Task: estimate the DFT-r2SCAN result for an O atom (bonded to 2 In and 2 Zn at 1.89 to 2.28 Å) in amorphous In-Zn-O with In:Zn = 2:1 (defect-free, melt-quenched sample 3) (remark: such values missed their lab check; a learned potential made the glass).
Answer: C_Q(¹⁷O) -3.29 MHz and quadrupolar asymmetry parameter η<sub>Q</sub> 0.56

Q: What does r²SCAN on HSE06 geometries give for a Be<sub>C</sub>-C<sub>i</sub> pair in diamond (C) (charge -1, spin 1/2, about C1 symmetry, nucleus: C with 4 C at 1.48 to 1.56 Å, 2.05 Å from the atom with the most spin) (remark: this charge is never the stable one)?
A: The net unpaired spin inside the atomic Voronoi polyhedron is 0.034 electrons.

Task: estimate the r²SCAN+rVV10 on r²SCAN geometries result for a-SiO<sub>2</sub> (low density) containing one interstitial Ir atom (charge state +1, E<sub>F</sub> at midgap, averaged over the lowest-energy site of each cell) (remark: not checked against measurements; the glass is a bond-switching model).
Answer: formation energy in the Ir-rich limit (bulk Ir reference) 5.85 eV and solution energy relative to a free iridium atom -1.73 eV

Q: What does DFT-r2SCAN give for a Zn atom (neighbours O at 1.86 and 1.86 Å; H at 1.58 Å; nearest metal Zn at 2.99 Å; 1.58 Å from the defect) at an O vacancy holding one H (charge +1; as H on metal; the missing O was bonded to 1 Ga and 3 Zn; nearest metals Zn at 1.7 Å, Zn at 2.1 Å, Ga at 2.7 Å, Zn at 2.7 Å and Ga at 3.5 Å) in a-InGaZnO (In:Ga:Zn = 1:3:6) (remark: not checked against measurements; a learned potential made the glass; without the cell's charged background, about 0.2 eV higher per unit of positive charge; with the core hole its sign may differ)?
A: The Zn 1s binding energy shift without final-state effects, relative to the Zn average in the defect-free film is 1.09 eV and the Zn 1s binding energy shift without final-state effects, relative to the same atom in the absence of the defect is 0.42 eV.

Task: estimate the DFT-r2SCAN result for an O atom (bonded to 2 In and 1 Ga; to 1 In and 2 Ga without the defect; 3.10 Å from the defect) at interstitial H (charge -1; as H on metal; nearest metals In at 1.8 Å, In at 2.1 Å, Zn at 3.0 Å, In at 3.1 Å and In at 3.4 Å) in a-InGaZnO (In:Ga:Zn = 4:1:1) (remark: such values missed their lab check; a learned potential made the glass; usually not the lowest form at this charge).
Answer: C_Q(¹⁷O) 3.74 MHz and quadrupolar asymmetry parameter η<sub>Q</sub> 0.52

Task: estimate the B3LYP-D4/C-PCM result for TS-1 of Si-Si bond breaking by the HF<sub>2</sub>⁻ anion in the silicon model cluster Si(OH)<sub>3</sub>-SiH<sub>2</sub>SiH<sub>3</sub> in aqueous solution (3 further explicit waters, etchant at 1 mol/L, associative path; at this point: Si-F forms).
Answer: Si–Si distance to the leaving group 2.328 Å, magnitude of the imaginary vibrational frequency 144 cm⁻¹, forming Si–F bond distance 2.329 Å and ∠(incoming group···central atom–leaving group) 76 degrees

Task: estimate the r²SCAN+rVV10 result for (Mg, Si) co-doped layered hexagonal Al<sub>0.75</sub>Sc<sub>0.25</sub>N with 8.33% Mg and 8.33% Si on the cation sites, layers held flat (stress-free, Al<sub>28</sub>Sc<sub>12</sub>Si<sub>4</sub>Mg<sub>4</sub>N<sub>48</sub> SQS supercell, one configuration) (remark: not checked against measurements).
Answer: energy above the wurtzite phase 122.1 meV per formula unit

Q: What does DFT-PBEsol give for randomly distributed substitutional Co on Ti sites in orthorhombic Si<sub>2</sub>Ti (space group Fddd, No. 70) (36% of Ti sites, equivalent to 11.9 per 100 total lattice sites)?
A: The density is 4.59 g cm⁻³ and the relative volume difference from the pristine crystal with the same number of sites (uncertain by 0.5 percentage points or more) is -5.5 %.

Task: estimate the HSE06 ΔSCF on r²SCAN+rVV10 geometries result for a Cl atom (bonded to Ti; one of 2 alike) of intact adsorbed TiCl4 on bare GaAs(110) (coverage 0.74 per nm²) (remark: not checked against measurements).
Answer: Cl 2p3/2 core-level shift (CLS) from the line of Cl bound to Ti in gas-phase TiCl<sub>4</sub> -2.76 eV

Task: estimate the DFT-HSE06 result for Cu on Zn's site next to N on O's site in wurtzite ZnO (space group P63mc) (charge -1, spin 1/2, about C3v symmetry, nucleus: O with 3 Zn at 1.95 Å and 1 Cu at 2.04 Å, 2.04 Å from the atom with the most spin, mean of 3 alike).
Answer: isotropic hyperfine interaction with the oxygen-17 nucleus -10.8 MHz, ¹⁷O anisotropic HFCC A<sub>aniso</sub> (A∥ = A<sub>iso</sub> + 2A_aniso) -4.91 MHz, ¹⁷O quadrupolar coupling constant C<sub>Q</sub> 0.95 MHz, electric field gradient asymmetry parameter 0.41, net unpaired spin inside the atomic Voronoi polyhedron 0.025 electrons and s contribution to the site's PAW-sphere spin magnetisation 0.001 electrons

Task: estimate the r²SCAN ΔSCF on r²SCAN+rVV10 geometries result for a surface Hf atom (bonded to 6 O, and to S of the adsorbate; 1.4 Å below the adsorbate-free surface's top heavy atom) beside intact adsorbed thiophene on clean m-HfO<sub>2</sub>(-111) (coverage 0.76 × 10¹⁴ cm⁻²) (remark: its lab check passed, but had no case like this; less sure for a transition metal in a compound).
Answer: Hf 4f7/2 chemical shift referenced to the substrate's own Hf 4f7/2 line 0.09 eV, Hf 4f7/2 initial-state shift vs. the substrate line 0.07 eV and Hf 4f7/2 final-state shift vs. the substrate line 0.02 eV

Task: estimate the DFT-r2SCAN result for a Zn atom (bonded to 4 O; 2.88 Å from the defect) at interstitial H (charge -1; as a hydroxyl; nearest metals Zn at 2.4 Å, Zn at 2.4 Å, Zn at 2.7 Å, Zn at 2.8 Å and Zn at 2.9 Å) in amorphous In-Zn-O with In:Zn = 1:3 (remark: not checked against measurements; a learned potential made the glass; it may ionize in a larger cell; metals trap two of the electrons, and in HSE06 such forms are almost never as stable as charge +1; includes a lasting rearrangement of the glass; without the cell's charged background, about 0.2 eV higher per unit of positive charge; with the core hole its sign may differ).
Answer: Zn 1s binding energy shift without final-state effects, relative to the Zn average in the defect-free film 0.04 eV and Zn 1s binding energy shift without final-state effects, relative to the same atom in the absence of the defect -0.22 eV

Task: estimate the ωB97M-V/SMD//B3LYP-D4 with 12 explicit outer waters result for [Sn(NH<sub>3</sub>)(H<sub>2</sub>O)<sub>4</sub>]²⁺ in aqueous solution (roughly square pyramidal, singlet).
Answer: total IAO charge of the explicit outer hydration shell 0.40 e

Q: What does r²SCAN on r²SCAN+rVV10 geometries give for an O atom (bonded to 3 Ga of the surface) of reacted W(CO)6 (split into C6O5W (on Ga and N) and O (on Ga)) on pristine GaN(10-10) (coverage 1.01 × 10¹⁴ cm⁻²) (remark: other products may be lower)?
A: The ground-state q<sub>Bader</sub>(O) is -1.30 e, the Bader charge of O with the core hole (hole charge included) is -0.79 e and the increase in the adsorbate's Bader electron population with the core hole (an overestimate of the charge transfer) is 0.24.

Task: estimate the HSE06 on r²SCAN geometries result for a Ga atom (bonded to 4 O; 3.12 Å from the defect) at an O vacancy (charge 0; the missing O was bonded to 2 Ga and 1 Zn; nearest metals Zn at 1.6 Å, Ga at 1.7 Å, Ga at 2.4 Å, Ga at 3.1 Å and Ga at 3.2 Å) in amorphous Ga-Zn-O with Ga:Zn = 2:1 (remark: such values missed their lab check; a learned potential made the glass).
Answer: C_Q (e²qQ/h) of ⁷¹Ga 18.1 MHz

Q: What does transition-state theory with Eckart tunneling on r²SCAN-D4//ωB97X-D3(BJ) give for Pt(acac)2 + SiHCl<sub>3</sub> → Pt(SiCl<sub>3</sub>)(acac) + Hacac (gas-phase silylation) (Hacac: acetylacetone (enol), acac: acetylacetonate) (remark: not checked against measurements)?
A: The log10 of the bimolecular rate constant in cm³/(molecule·s) at 100 °C (high-pressure limit) is -27.7, the log10 of the bimolecular rate constant in cm³/(molecule·s) at 200 °C (high-pressure limit) is -25.0, the log10 of the bimolecular rate constant in cm³/(molecule·s) at 300 °C (high-pressure limit) is -23.2 and the log10 of the bimolecular rate constant in cm³/(molecule·s) at 400 °C (high-pressure limit) is -21.9.

Task: estimate the rev-vdW-DF2 result for bond scission in adsorbed CH<sub>3</sub>N(CH<sub>2</sub>)CHC(CH<sub>2</sub>)O yielding CH<sub>3</sub>N(CH)CHC(CH<sub>2</sub>)O* + H* on the Ni/Si termination of NiSi(010) (Miller indices for b < a < c) (remark: this method missed its lab check).
Answer: activation energy from the adsorbed reactant 1.30 eV

Q: What does DD-PBE0 on HSE06 geometries give for a Fe<sub>Ga</sub>-In<sub>Ga</sub> pair in monoclinic Ga<sub>2</sub>O<sub>3</sub> (charge +1, spin 2, on the Ga site with 6 O at a mean 2.00 Å and the Ga site with 6 O at a mean 2.00 Å, about C1 symmetry, nucleus: O with 1 Fe at 1.82 Å, 1 Ga at 1.89 Å and 1 In at 2.17 Å, 1.82 Å from the atom with the most spin) (remark: the ground state is unsure)?
A: The isotropic hyperfine interaction with the oxygen-17 nucleus is -7.25 MHz, the ¹⁷O anisotropic HFCC A<sub>aniso</sub> (A∥ = A<sub>iso</sub> + 2A_aniso) is 4.63 MHz, the ¹⁷O quadrupolar coupling constant C<sub>Q</sub> is -5.93 MHz and the net unpaired spin inside the atomic Voronoi polyhedron is 0.026 electrons.

Task: estimate the DFT-HSE06 result for the Cd<sub>Ge</sub> defect in diamond-cubic Ge (at the measured lattice, charge -1, spin 1/2, about Cs symmetry, nucleus: Ge with 4 Ge at 2.44 to 2.45 Å, 3.92 Å from the atom with the most spin) (remark: probably depends on the cell's size; sensitive to the k-mesh; the isotropic part lacks core polarization).
Answer: ⁷³Ge Fermi contact hyperfine interaction -3.83 MHz and anisotropic ⁷³Ge hyperfine coupling constant b (A∥ = a + 2b) -1.70 MHz

Task: estimate the DFT-r2SCAN result for Pca2₁ ZrO<sub>2</sub> with 12.5% Eu on cation sites, compensated by vacancies on 3.12% of O sites (stress-free, Zr<sub>28</sub>Eu<sub>4</sub>O<sub>62</sub> SQS supercell, one configuration) (remark: not checked against measurements; a more distorted form of the stress-free polar phase is lower).
Answer: unit-cell parameter a 5.313 Å, unit-cell dimension along the b axis 5.125 Å and c-axis lattice parameter 5.184 Å

Q: What does r²SCAN on r²SCAN+rVV10 geometries give for a Zr atom (in C9H17N2Zr; bonded to 2 N and 5 C, and to 2 F of the surface) of reacted ZrCp(NMe2)3 (split into C9H17FN2Zr (with F from the slab, on F) and C2H6N (on Si)) on F-terminated Si(100)-(2×1) (one F per dimer atom) (coverage 0.85 × 10¹⁴ cm⁻²) (remark: other products may be lower)?
A: The ground-state q<sub>Bader</sub>(Zr) is 2.34 e, the Bader charge of Zr with the core hole (hole charge included) is 2.25 e and the increase in the adsorbate's Bader electron population with the core hole (an overestimate of the charge transfer) is 0.18.

Q: What does rev-vdW-DF2 give for SiH<sub>3</sub>SiH<sub>2</sub> adsorbed on the Si-terminated NbSi<sub>2</sub>(10-12) surface pre-covered by 6.5 Br nm⁻² (supercell area of 1.53 nm²) (remark: this method missed its lab check on clean surfaces; the surface itself rearranges; the layer rearranges into a higher form than its reference, and a lower one may exist; an adsorbed state may be short-lived; the clean surface was searched harder than the layer)?
A: The change in adsorption energy relative to the clean surface (positive = weaker binding) is 0.94 eV.

Task: estimate the optB88-vdW on rev-vdW-DF2 geometries result for an ordered monolayer of the thiol C10H5F17S (R-SH → RS* + H*, R = 1H,1H,2H,2H-perfluorodecyl, H* on a surface anion) on bare tetragonal SrTiO3(001), SrO-ended (remark: not checked against measurements; a small difference, which magnifies errors).
Answer: incremental reaction energy per added molecule (1.65 → 2.20 nm⁻², negative if exothermic) -2.3 eV and incremental reaction energy per added molecule (2.20 → 3.30 nm⁻², negative if exothermic) -1.8 eV

Q: What does binary-encounter-Bethe (BEB) theory on G0W0 levels//ωB97X-D3(BJ) give for gaseous nBuOH (name: 1-butanol) (remark: not checked against measurements)?
A: The Maxwell-averaged electron ionisation rate coefficient ⟨σv⟩ at T<sub>e</sub> = 2 eV is 1.9e-16 m³/s, the Maxwell-averaged electron ionisation rate coefficient ⟨σv⟩ at T<sub>e</sub> = 3 eV is 1.9e-15 m³/s, the Maxwell-averaged electron ionisation rate coefficient ⟨σv⟩ at T<sub>e</sub> = 5 eV is 1.5e-14 m³/s and the Maxwell-averaged electron ionisation rate coefficient ⟨σv⟩ at T<sub>e</sub> = 10 eV is 8.7e-14 m³/s.